Calculated properties

crystal & system & theory & remark & result \\
\hline
amorphous SiO2 with 4.1 OH per nm² & MoO2Cl2 adsorbed on a full inhibitor layer of butylphosphonic acid (bound by BuPO3H2 + OH* → PC4H10O3* + H2O; 3.4 per nm²), 1.45 nm² cell, gas at 10 Pa & transition-state theory on r2SCAN+rVV10 & not checked against measurements; one patch of a glass that a learned potential made; the slab has a lower form; with estimated vibrations & log₁₀ of the equilibrium fractional surface coverage of the undissociated molecule at 400 °C, reactions excluded -7.2 \\
reaction Ru(acac)2(CO)2* → Ru(CH3C(O)CHC(CH2)O)(acac)(CO)2* + H* on Ru(0001) precovered with 1.3 acac per nm² & 1.59 nm² cell, acac: acetylacetonate & rev-vdW-DF2 & this method missed its lab check on clean surfaces' barriers; the barrier may be too high, as the path starts above the reactants' lowest state & barrier height from the adsorbed reactant to the transition state 0.59 eV; change in transition-state energy from the clean surface, with both energies relative to the gas 0.52 eV \\
the second intermediate in the aqueous oxidation of the Ge-Si bond of GeH(GeH3)2-SiH3 (a cluster model of SiGe) by HO2⁻ & 3 further explicit waters, etchant at 1 mol/L, multistep oxidation; at this point: with the bond broken and nothing in its place & B3LYP-D4/C-PCM & - & interatomic distance r(Ge-Si) for the bond to the departing group 4.333 Å \\
gas-phase reaction SeCl(OiPr) → SeCl + OiPr & - & CCSD(T)//PBE0-D3(BJ) & not checked against measurements & ΔH_diss(298 K) of the bond 241.6 kJ mol⁻¹ \\
trisilylamine adsorbed on hydroxylated α-Al2O3(0001), with 15.3 bridging OH per nm² & coverage 0.73 per nm², intact & HSE06-D3//r2SCAN+rVV10 & not checked against measurements & binding energy to the surface (negative if bound) -0.77 eV \\
non-crystalline In–Ga–Zn oxide with [In]:[Ga]:[Zn] = 4:2:3 & O atom (bonded to 2 In and 2 Zn; 3.34 Å from the defect) at interstitial H (charge +1; as a hydroxyl; nearest metals Zn at 2.3 Å, Zn at 2.4 Å, Zn at 2.4 Å, In at 2.5 Å and Ga at 3.0 Å) & DFT-r2SCAN & such values missed their lab check; a learned potential made the glass; the sign means little, as η is near 1 & electric quadrupole coupling constant C_Q of the O-17 nucleus -2.68 MHz; electric-field-gradient (EFG) asymmetry η 0.95 \\
unpassivated clean GaSb(110) surface & reaction Mg (adatom) + Ga (top layer) → Mg (top layer) + Ga (adatom) (an adatom's exchange into the top layer), 1.58 nm² surface cell & transition-state theory on RPBE//r2SCAN+rVV10 & not checked against measurements & base-10 logarithm of the barrier-crossing rate constant in s⁻¹ at 400 °C 8.4; base-10 logarithm of the barrier-crossing rate constant in s⁻¹ at 550 °C 9.2; base-10 logarithm of the barrier-crossing rate constant in s⁻¹ at 700 °C 9.8 \\
clean W(110) & full inhibitor layer of (dimethylamino)trimethylsilane (bound by SiMe3(NMe2) → SiC5H14N* + ½ H2), surface cell area 1.48 nm², 2.0 molecules nm⁻² & r2SCAN+rVV10 & this method missed its lab check on layers' densities and losses & mean reaction energy, ΔE_rxn, per molecule -1.43 eV; re-adsorption reaction energy of the least strongly bound molecule -1.31 eV \\
greenockite (CdS) & cobalt at an interstitial site (Co_i) & DD-RSH-CAM & a lower state may be missing; less sure for a partly filled d or f shell; this method missed its lab check & (+2/+1) CTL above the VBM 2.29 eV; (+2/+1) CTL below the CBM 0.52 eV \\
cyclo[C(CH3)(SiI3)CHCHCHCH]* dissociation to cyclo[C(CH3)(SiI2)CHCHCHCH]* + I* over the Sc/Si-terminated (010) surface of ScSi (indexed with c < a < b) & - & rev-vdW-DF2 & this method missed its lab check; it probably has a faster way to split; no saddle, as the path falls straight to the products; a reactant or product has no intact minimum & E_max(proposed path) − E(gas-phase reactant) -3.14 eV \\
free-standing ZrO2 slab (parent phase: polar orthorhombic Pca21, orientation: (001), cation layers: 8) & polar axis along c, 1×2 supercell, 1 O²⁻ transferred from the negative to the positive surface per 53 Å² & PBEsol on r2SCAN+rVV10 geometries & not checked against measurements & surface energy γ (mean of both faces) 1.77 J m-2; energy above the bulk monoclinic (P21/c) polymorph 421.1 meV per cation; parent-crystal ΔE vs. bulk monoclinic (P21/c) 52.3 meV per cation; vacuum level of the positively polarized surface relative to the negatively polarized surface -0.15 eV \\
gas-phase dissociative ionization e⁻ + NEtMe2 → CH2NMe2⁺ + CH3 + 2 e⁻ & parent molecule: ethyldimethylamine & r2SCAN-D4//ωB97X-D3(BJ) & - & E_th (thermochemical, 0 K) 8.73 eV \\